Computed values

formula	case	theory	remark	quadrupole coupling C_Q of ¹⁷O [MHz]
amorphous InGaZnO4 of low density (5.53 g/cm³)	O atom (bonded to 2 In and 1 Zn; 3.35 Å from the defect) at interstitial H (charge -1; as H on metal; nearest metals In at 1.9 Å, In at 2.0 Å, In at 3.6 Å, In at 3.7 Å and In at 3.7 Å)	HSE06 on r²SCAN geometries	such values missed their lab check; a learned potential made the glass; usually not the lowest form at this charge	5.65